DFT results

Crystal, Symmetry, Case, Method, Remark, Result
HfSiO4, I4_1/amd, "Ni in an interstitial position (Ni_i), chemical potentials referenced to the elemental phases", HSE, a lower state may be missing; a hybrid suits this metal reservoir poorly; not checked against measurements, formation energy with Fermi level in mid gap 2.82 eV; most stable charge with Fermi level in mid gap 1 e; formation energy with Fermi level at valence band top (charge +3) -4.48 eV; formation energy with Fermi level at valence band top (charge +2) -4.21 eV; formation energy with Fermi level at valence band top (charge +1) -0.80 eV; formation energy with Fermi level at valence band top (charge 0) 4.32 eV
Dy2O3, Ia-3, "Co in an interstitial position (Co_i), chemical potentials referenced to the elemental phases", HSE, a lower state may be missing; a hybrid suits this metal reservoir poorly; the guest's 4f shell is frozen; not checked against measurements, formation energy with Fermi level in mid gap 1.43 eV; most stable charge with Fermi level in mid gap 1 e; formation energy with Fermi level at valence band top (charge +3) -4.52 eV; formation energy with Fermi level at valence band top (charge +2) -3.97 eV; formation energy with Fermi level at valence band top (charge +1) -1.30 eV; formation energy with Fermi level at valence band top (charge -1) 8.80 eV
MgAl2O4 spinel, Fd-3m, "substitutional Ca on the Mg site (CaMg), chemical potentials referenced to the elemental phases", rev-vdW-DF2 with HSE06 band edges, not checked against measurements, formation energy with Fermi level in mid gap 0.69 eV; most stable charge with Fermi level in mid gap 0.00 e
Al4Sb3As, P-43m, "substitutional O on the As site (OAs), ordered alloy, elemental reference states for all atomic chemical potentials", rev-vdW-DF2 with HSE06 band edges, not checked against measurements, formation energy with Fermi level in mid gap -1.47 eV; most stable charge with Fermi level in mid gap -1 e
rhombohedral YOF, R-3m, "Be on Y's site, with the pure elements as reservoirs", HSE, a hybrid suits this metal reservoir poorly; not checked against measurements, formation energy with Fermi level in mid gap 5.18 eV; most stable charge with Fermi level in mid gap -1 e; formation energy with Fermi level at valence band top (charge +3) 3.03 eV; formation energy with Fermi level at valence band top (charge +2) 4.13 eV; formation energy with Fermi level at valence band top (charge +1) 5.27 eV; formation energy with Fermi level at valence band top (charge -1) 8.50 eV
c-BP, -, "substitutional Ag on the B site (AgB), chemical potentials referenced to the elemental phases", HSE, not checked against measurements, formation energy with Fermi level in mid gap 5.87 eV; most stable charge with Fermi level in mid gap 0.00 e; formation energy with Fermi level at valence band top (charge +1) 5.33 eV; formation energy with Fermi level at valence band top (charge 0) 5.87 eV; formation energy with Fermi level at valence band top (charge -1) 6.93 eV
MgZnO2, Pmc2_1, "Al in an interstitial position (Al_i), ordered alloy, elemental reference states for all atomic chemical potentials", r2SCAN with HSE06 band edges, a lower state may be missing; an unsure finite-size correction; not checked against measurements, formation energy with Fermi level in mid gap -1.88 eV; most stable charge with Fermi level in mid gap 3 e
InAl3P4, P-43m, "substitutional Fe on the Al site (FeAl), ordered alloy, elemental reference states for all atomic chemical potentials", r2SCAN with HSE06 band edges, not checked against measurements, formation energy with Fermi level in mid gap 2.08 eV; most stable charge with Fermi level in mid gap 0.00 e
B4C, Cm, "substitutional Te on the C site (TeC), Wyckoff 2a site with 6 B neighbours, mean distance 1.74 Å, chemical potentials set to the elemental phases", r2SCAN with HSE06 band edges, not converged with the cell's size; an unsure finite-size correction; not checked against measurements, formation energy with Fermi level in mid gap 8.37 eV; most stable charge with Fermi level in mid gap 2 e
GaAlSb2, P-4m2, "substitutional vanadium on the Al site, ordered alloy, elemental reference states for all atomic chemical potentials", rev-vdW-DF2 with HSE06 band edges, not checked against measurements, formation energy with Fermi level in mid gap 1.75 eV; most stable charge with Fermi level in mid gap 0.00 e
cubic InAl3As4, P-43m, "bismuth at the aluminum position, ordered compound, μi set to the pure elements", r2SCAN with HSE06 band edges, not checked against measurements, formation energy with Fermi level in mid gap 2.59 eV; most stable charge with Fermi level in mid gap 0.00 e
lead zirconate titanate 50/50, R3m, "lead-site erbium, Wyckoff 3a site with 9 O neighbours, mean distance 2.77 Å, chemical potentials set to the elemental phases", r2SCAN with HSE06 band edges, the guest's 4f shell is frozen; not checked against measurements, formation energy with Fermi level in mid gap -5.31 eV; most stable charge with Fermi level in mid gap 1 e
tausonite (SrTiO3), -, "substitutional Se on the O site (SeO), chemical potentials referenced to the elemental phases", rev-vdW-DF2 with HSE06 band edges, not checked against measurements, formation energy with Fermi level in mid gap 5.99 eV; most stable charge with Fermi level in mid gap 0.00 e
tetragonal BaTiO3, P4mm, "Au on Ba's site, with the pure elements as reservoirs", r2SCAN with HSE06 band edges, the perfect host is probably unstable at 0 K; not checked against measurements, formation energy with Fermi level in mid gap 8.26 eV; most stable charge with Fermi level in mid gap 1 e
MgZn3Se4, P-43m, "substitutional P on the Mg site (PMg), ordered alloy, elemental reference states for all atomic chemical potentials", r2SCAN with HSE06 band edges, not checked against measurements, formation energy with Fermi level in mid gap 4.70 eV; most stable charge with Fermi level in mid gap 1 e
rock-salt PbSe, -, "substitutional B on the Pb site (BPb), chemical potentials referenced to the elemental phases", HSE, not checked against measurements, formation energy with Fermi level in mid gap 2.09 eV; most stable charge with Fermi level in mid gap 1 e; formation energy with Fermi level at valence band top (charge +1) 1.73 eV
1T-HfS2, P-3m1, "substitutional I on the S site (IS), chemical potentials referenced to the elemental phases", rev-vdW-DF2 with HSE06 band edges, not converged with the cell's size; not checked against measurements, formation energy with Fermi level in mid gap 0.57 eV; most stable charge with Fermi level in mid gap 1 e
rutile MgF2, -, "substitutional Bi on the Mg site (BiMg), chemical potentials referenced to the elemental phases", HSE, not checked against measurements, formation energy with Fermi level in mid gap 5.99 eV; most stable charge with Fermi level in mid gap 1 e; formation energy with Fermi level at valence band top (charge +3) 0.58 eV; formation energy with Fermi level at valence band top (charge +2) 0.64 eV; formation energy with Fermi level at valence band top (charge +1) 1.26 eV; formation energy with Fermi level at valence band top (charge 0) 8.16 eV
rock-salt PbS, -, "H in an interstitial position (H_i), chemical potentials referenced to the elemental phases", rev-vdW-DF2 with HSE06 band edges, not checked against measurements, formation energy with Fermi level in mid gap 0.97 eV; most stable charge with Fermi level in mid gap 1 e
tellurantimony (Sb2Te3), -, "substitutional Au on the Sb site (AuSb), chemical potentials referenced to the elemental phases", rev-vdW-DF2 with HSE06 band edges, an unsure finite-size correction; not checked against measurements, formation energy with Fermi level in mid gap 0.29 eV; most stable charge with Fermi level in mid gap -2 e
InAlP2, P-4m2, "H in an interstitial position (H_i), chemical potentials referenced to the elemental phases", rev-vdW-DF2 with HSE06 band edges, a lower state may be missing; not checked against measurements, formation energy with Fermi level in mid gap 1.32 eV; most stable charge with Fermi level in mid gap 1 e
BiSbTe3, P2/m, "substitutional W on the Sb site (WSb), ordered alloy, elemental reference states for all atomic chemical potentials", HSE, an unsure finite-size correction; a hybrid suits this metal reservoir poorly; not checked against measurements, formation energy with Fermi level in mid gap 1.34 eV; most stable charge with Fermi level in mid gap 0.00 e; formation energy with Fermi level at valence band top (charge +1) 1.32 eV; formation energy with Fermi level at valence band top (charge 0) 1.34 eV
Ge4SeS3, P-1, "substitutional Sr on the Ge site (SrGe), ordered alloy, site 2i, nearest neighbors S ×3, mean distance 2.44 Å, μ set to pure-element values", rev-vdW-DF2 with HSE06 band edges, not checked against measurements, formation energy with Fermi level in mid gap -3.36 eV; most stable charge with Fermi level in mid gap 0.00 e
LiNbO3-type LiTaO3, -, "Pd in an interstitial position (Pd_i), chemical potentials referenced to the elemental phases", r2SCAN with HSE06 band edges, a lower state may be missing; the guest may have taken a host atom's site; not checked against measurements, formation energy with Fermi level in mid gap 2.47 eV; most stable charge with Fermi level in mid gap 2 e